DFT results

With DFT (r2SCAN), we obtain for Zn$_2$Hg$_2$MgS$_5$ (No. 119) a heat of formation of -0.8 eV atom⁻¹.

Calculations on PtMo$_2$W (No. 40) with PET-MAD-S 1.6 (machine-learned potential) yield a G$_{VRH}$ of 99.70 GPa, an isotropic Young's modulus in the Voigt–Reuss–Hill (VRH) scheme of 263.5 GPa, a ν (Hill average) of 0.322, a polycrystalline P-wave velocity of 4.987 km/s, an aggregate shear-wave velocity V$_S$ of 2.557 km/s and a θ$_D$ from the mean sound velocity of 341.7 K.

With MACE-MPA-0 (machine-learned potential), we obtain for TaNb$_3$AsBi$_3$ (No. 25) (uniaxial strain ε = -1.2% along [010]) a minimum optical phonon frequency ω$_{min}$ at the Γ point (imaginary modes negative) of 28.69 cm⁻¹.

Calculations on CdSn3TeSSe2 (Amm2) with DFT (LDA) yield a volume of 26 A^3/atom.

Calculations on In$_5$CuY (No. 123) with DFT (r2SCAN) yield a minimum optical phonon frequency ω$_{min}$ at the Γ point (imaginary modes negative) of 62.18 cm⁻¹.

Calculations on Al$_2$GaP$_2$N (No. 44) with LAK yield a reciprocal of the direction-averaged inverse hole effective mass of 0.386 m₀.

With vdW-DF2, we obtain for SnAgSb (No. 216) (uniaxial strain ε = +2.25% along [001]) (remark: doubtful) a minimum optical phonon frequency ω$_{min}$ at the Γ point (imaginary modes negative) of -35.66 cm⁻¹.

With DFT (r2SCAN), we obtain for Zn$_3$Cd$_2$S$_2$Se$_3$ (No. 44) (uniaxial strain ε = -0.75% along [010]) a volume of 24 A^3/atom.